Computed values

Crystal  Space group  Method  Result
ScCo₁₂B₆  No. 166  DFT (r2SCAN)  quadrupole coupling size (B) 0.784 MHz; highest NQR line (B) 0.421 MHz
TlCaInCl₆  No. 163  r2SCAN+rVV10  mean Bader basin volume (Tl) 32.7 Å³; mean Bader basin volume (Ca) 13.2 Å³; mean Bader basin volume (In) 13.6 Å³; mean Bader basin volume (Cl) 34.1 Å³
CuAu₃Zn₂  No. 65  DFT (r2SCAN)  computed band gap 0.00 eV
SrCa₂TeO₆  No. 148  r2SCAN shifted to the HSE06 gap  onset of direct absorption at 1 per μm 5.82 eV; computed onset above band gap 0.61 eV; onset of direct absorption at 10 per μm 6.11 eV; direct absorption at 589 nm 0.00 per μm; efficiency of an ideal solar cell 0.5 μm thick by direct absorption 0.0 %